First-principles data

Compound & Symmetry & Case & Theory & E_vac − E_VBM [eV] \\
\hline
Ba2InIrO6 & C2/m & (001) surface, ending in half a plane of In over O, from the bulk band edges & DFT (r2SCAN) & 4.5 \\
(001) GeO6Te2 surface & P2_1/c, #14 & top layer O, then Te, from the bulk band edges & hybrid DFT (HSE06) & 8.2 \\
(001) silver hexafluorotantalate surface & P4_2/mcm, #132 & top layer half a plane of Ag, then 2 F, from the bulk band edges & DFT (r2SCAN) & 7.4 \\
Sr5TeSe4 & I4/m & (110) surface, ending in half a plane of SrTe over SrSe, from the bulk band edges & hybrid DFT (HSE06) & 5.3 \\